DFT results

With r²SCAN, we obtain for Fe₃Ni₂Pt₄ (Imm2, #44) a net magnetization of 1.38 μB per atom. With r²SCAN, we obtain for a (100) film of HfTiV2O8 (about 10 Å thick (on the ordered crystal's own axes)) a net magnetization of 0.17 μB per atom. Calculations on the (110) surface of Co8Al (I4/mmm) (10.5 Å film) with HSE06 yield a net magnetization of 1.60 μB per atom. Calculations on a thin film exposing the (110) face of Co₅Pt₄ (slab thickness ca. 11 Å, Miller indices {100} in the underlying cubic lattice, Cu substitution at the outermost Co positions) with r²SCAN yield a net magnetization of 1.05 μB per atom.